DFT results

## Ca<sub>2</sub>ScAg<sub>3</sub> (P4/mmm), Pd replacing Ag (13-fold site), with 16.7% palladium
r2SCAN results
cell length a: 3.529 angstrom
c-axis length: 10.93 angstrom
average distance from the impurity site to the 13 nearest atoms: 3.187 angstrom
ΔV<sub>atom</sub>/V<sub>atom</sub>: -1.917 %

## Fr<sub>3</sub>KBr<sub>2</sub>Cl<sub>2</sub> (Cmmm)
MS0 results
alloy formation enthalpy from the Cmmm parent compounds Fr<sub>3</sub>KBr<sub>4</sub> and Fr<sub>3</sub>KCl<sub>4</sub>: 1.551 meV per atom

## Mo<sub>3</sub>Co<sub>2</sub>NiSi<sub>3</sub> (11-20) (P3m1), slab thickness = 7.6 Å
MS-B86bl results
density of states N(E) averaged over approximately E<sub>F</sub> ± 0.2 eV: 0.712 states/eV per atom

## ordered In<sub>0.5</sub>Al<sub>0.5</sub>P<sub>0.5</sub>Sb<sub>0.5</sub> (010) (P2<sub>1</sub>/m), slab thickness = 9.9 Å
PBEsol results
E<sub>vac</sub> − E<sub>F</sub>: 4.4 eV

## Hf<sub>3</sub>Zr<sub>3</sub>In (P6<sub>3</sub>/m), neutral interstitial B, calculated in a cell of 28 atoms
r2SCAN results
density of states N(E) averaged over approximately E<sub>F</sub> ± 0.4 eV: 0.858 states/eV per atom

## TaRuRhGe (100) (I-4m2), slab thickness = 4.0 Å
HSE12s+SOC results
density of states N(E) averaged over approximately E<sub>F</sub> ± 0.2 eV: 0.484 states/eV per atom

## VNbO<sub>4</sub> (Pmma)
HSE06 results
average volume per atom: 18 Å³ per atom

## Nb<sub>2</sub>CSb (11-20) (R-3m), slab thickness = 11.4 Å
MS-PBEl results
remark: doubtful: it includes the strain energy of another functional's geometry
γ<sub>surf</sub>: 2.0 J/m^2

## TeAsCl (P63mc), sheet, 3 layers
r2SCAN+D3(BJ) results
theoretical band gap: 0.0 eV

## CdSiN<sub>2</sub> (010) (Pna2<sub>1</sub>), slab thickness = 13.3 Å
r2SCAN results
electron affinity χ: 3.9 eV

## MgPtAl<sub>5</sub> (P4/mmm), neutral Al vacancy defect (12-fold site), calculated in a cell of 28 atoms
r2SCAN results
mean radial displacement of the defect's first coordination shell (positive outward): -0.027 angstrom
maximum atomic displacement in the host lattice: 0.083 angstrom

## CaCu<sub>2</sub>O<sub>3</sub> (Pmmn), Ni replacing Ca, 1 out of 8
r2SCAN results
maximum local spin moment: 1.633 μ_B

## La<sub>14</sub>InSn (P4/mmm), neutral La vacancy defect (site 5 of 5), calculated in a cell of 32 atoms
PBEsol results
density of states N(E) averaged over approximately E<sub>F</sub> ± 0.4 eV: 1.333 states/eV per atom

## B<sub>3</sub>PAsSb (010) (Cm), slab thickness = 8.5 Å
PBEsol+D3(BJ) results
electron affinity χ: 4.7 eV

## USn3 (Pm-3m), (111) surface, 10.5 Å film
PBEsol results
remark: not the ground state; doubtful
E<sub>vac</sub> − E<sub>F</sub>: 4.0 eV

## NaF<sub>3</sub> (R-3m), O replacing F (4-fold site), 1 out of 24
TM results
remark: doubtful: it includes the strain energy of another functional's geometry
substitutional energy: 2.2 eV

## PbCl<sub>3</sub> (Fm-3m)
GLLB-SC results
electron effective mass m*: 0.27 m_e

## HfTi<sub>2</sub>Al<sub>4</sub> (101) (I4/mmm), slab thickness = 12.4 Å
r2SCAN+SOC results
γ<sub>surf</sub>: 1.8 J/m^2

## hexagonal Ni<sub>3</sub>N, Mg replacing Ni, 1 out of 18
BEEF-vdW results
remark: doubtful: it includes the strain energy of another functional's geometry
substitutional energy: -0.7 eV

## Zr<sub>3</sub>O (P6<sub>3</sub>22), F replacing O, 1 out of 6
SevenNet-0 (machine-learned potential) results
substitutional energy: 1.5 eV

## ordered In<sub>0.5</sub>Ga<sub>1.5</sub>NAs (Cm)
PBEsol results
average volume per atom: 18 Å³ per atom

## wurtzite-stannite Cu2ZnGeS4 (Pmn21), Br substituting for S (site 2 of 3), 1 in 16
HSE06 results
cell length a: 7.469 angstrom
b lattice parameter: 6.571 angstrom
c-axis length: 6.322 angstrom
average distance from the impurity site to the 4 nearest atoms: 2.598 angstrom
ΔV<sub>atom</sub>/V<sub>atom</sub>: 2.425 %

## orthorhombic CuGeO<sub>3</sub>, Bi replacing Cu, 1 out of 6
r2SCAN+rVV10 results
remark: not the ground state; doubtful: two programs disagree under rVV10
total spin magnetic moment of the cell: 4 μ_B
maximum local spin moment: 0.657 μ_B

## YSc<sub>3</sub>Sb<sub>4</sub> (Cmmm), Ca replacing Sc (site 1 of 2), 1 out of 12
HSE06 results
density of states N(E) averaged over approximately E<sub>F</sub> ± 0.4 eV: 0.123 states/eV per atom

## Ca<sub>6</sub>MgGa (I4/mmm), neutral Mg vacancy defect, calculated in a cell of 32 atoms
BEEF-vdW results
density of states N(E) averaged over approximately E<sub>F</sub> ± 0.4 eV: 0.950 states/eV per atom

## ZrCo<sub>2</sub>Zn (P4/mmm), neutral Zr antisite on the Zn site, calculated in a cell of 32 atoms
LDA results
density of states N(E) averaged over approximately E<sub>F</sub> ± 0.4 eV: 0.424 states/eV per atom

## Pt<sub>2</sub>AuZn<sub>7</sub> (11-20) (P3m1), slab thickness = 4.3 Å
HSE06 results
E<sub>vac</sub> − E<sub>F</sub>: 4.2 eV

## ordered Zr<sub>0.5</sub>Ti<sub>0.5</sub>VN<sub>2</sub> (R-3m), B replacing N (next to 3 Ti and 3 Zr), with 12.5% boron
r2SCAN results
cell length a: 3.054 angstrom
c-axis length: 59.06 angstrom
average distance from the impurity site to the 6 nearest atoms: 2.257 angstrom
ΔV<sub>atom</sub>/V<sub>atom</sub>: 2.764 %

## Hf<sub>2</sub>TiPt<sub>2</sub>NiAl<sub>3</sub> (Amm2)
PBEsol results
remark: doubtful: the cell and its end members may not have kept one structure
alloy formation enthalpy from the P-62m parent compounds Hf<sub>3</sub>Pt<sub>2</sub>NiAl<sub>3</sub> and Ti<sub>3</sub>Pt<sub>2</sub>NiAl<sub>3</sub>: 11.05 meV per atom

## CaCo<sub>2</sub>SiP (100) (I4mm), slab thickness = 5.7 Å
v2-sregTM results
density of states N(E) averaged over approximately E<sub>F</sub> ± 0.2 eV: 0.650 states/eV per atom

## ordered Hf<sub>0.5</sub>Zr<sub>0.5</sub>Pt (P4mm)
WC results
density of states N(E) averaged over approximately E<sub>F</sub> ± 0.4 eV: 0.828 states/eV per atom

## NbWPd<sub>2</sub>Si<sub>2</sub> (010) (P2<sub>1</sub>/m), slab thickness = 7.4 Å
r2SCAN+SOC results
density of states N(E) averaged over approximately E<sub>F</sub> ± 0.2 eV: 0.639 states/eV per atom